Computed values

Within ωB97M-V/SMD//B3LYP-D4, the transition state of the aqueous hydrolytic cleavage of Al-P in Al(OH)2(H2O)-PH2 (AlP model cluster) (3 further explicit waters, in pure water, hydrolysis; at this point: Al-P breaks and H transfer) is found to have an Al–P(leaving group) Wiberg bond index of 0.24, a charge of the central Al in Knizia's intrinsic atomic orbital scheme of 1.50 e and a charge of the departing P atom in the intrinsic atomic orbital basis of -0.64 e.
Within ωB97M-V/SMD//B3LYP-D4, the first transition state in the aqueous cleavage of the Al-P bond of Al(OH)2(H2O)-PH2 (a cluster model of AlP) by HCl (3 further explicit waters, etchant at 1 mol/L, its parts already together, a path on which the metal first binds the new group; at this point: Al-Cl forms) is found to have an Al–P(leaving group) Wiberg bond index of 0.83, a charge of the central Al in Knizia's intrinsic atomic orbital scheme of 1.28 e, a charge of the departing P atom in the intrinsic atomic orbital basis of -0.35 e and an Al-Cl Wiberg bond order (forming bond) of 0.21.